{"formula": "ZnBe3Se4", "sg": "P-43m", "xc": "r²SCAN's bands fitted to HSE06's (with spin-orbit coupling)", "band gap of the bands used, in HSE06 with spin-orbit coupling [eV]": 3.39}
{"formula": "Cd5Te4S", "sg": "R3m", "xc": "r²SCAN's bands fitted to HSE06's (with spin-orbit coupling)", "band gap of the bands used, in HSE06 with spin-orbit coupling [eV]": 0.90}
{"formula": "tetragonal Mg5SeS4", "sg": "#139", "xc": "r²SCAN's bands fitted to HSE06's (with spin-orbit coupling)", "band gap of the bands used, in HSE06 with spin-orbit coupling [eV]": 3.45}
{"formula": "orthorhombic Ta2Pt3Se8", "sg": "#55", "xc": "r²SCAN's bands fitted to HSE06's (with spin-orbit coupling)", "band gap of the bands used, in HSE06 with spin-orbit coupling [eV]": 1.14}
{"formula": "monoclinic InAl2P3", "sg": "#9", "xc": "r²SCAN's bands fitted to HSE06's (with spin-orbit coupling)", "band gap of the bands used, in HSE06 with spin-orbit coupling [eV]": 2.29}
{"formula": "Ba3CeSe7", "sg": "Imm2", "xc": "r²SCAN's bands fitted to HSE06's (with spin-orbit coupling)", "band gap of the bands used, in HSE06 with spin-orbit coupling [eV]": 1.58}
{"formula": "monoclinic Cu2ZnGeTeS3", "sg": "#8", "xc": "r²SCAN's bands fitted to HSE06's (with spin-orbit coupling)", "band gap of the bands used, in HSE06 with spin-orbit coupling [eV]": 1.15}
{"formula": "tetragonal Ga4GeSb2Se", "sg": "#121", "xc": "r²SCAN's bands fitted to HSE06's (with spin-orbit coupling)", "band gap of the bands used, in HSE06 with spin-orbit coupling [eV]": 0.58}